Computed values

Formula & Theory & Remark & Result \\
\hline
P-3m1 Mg3Sb2(01-11) on I4/mcm TlInSe2(100), fit 2 & r²SCAN+rVV10 & - & interface separation energy 0.580 J/m^2; d$_{min}$ (film–substrate) 2.60 Å; interface dipole (ID) 0.227 eV \\
film of TmOI(001) [P4/nmm] on Sr$_3$V$_2$O$_8$(01$\bar{1}$2) [R$\bar{3}$m] & r²SCAN+rVV10 & - & interface separation energy 0.289 J/m^2; d$_{min}$ (film–substrate) 3.23 Å; interface dipole (ID) -0.0862 eV \\
film of NdHg(110) [Pm$\bar{3}$m] on RbErO$_2$(10$\bar{1}$4) [R$\bar{3}$m] & r²SCAN+rVV10 & this method failed a lab check: work of separation & interface separation energy 0.997 J/m^2 \\
film of ScTe(10$\bar{1}$0) [P6$_3$/mmc] on TlSe(100) [I4/mcm] & r²SCAN+rVV10 & this method failed a lab check: work of separation & interface separation energy 0.803 J/m^2 \\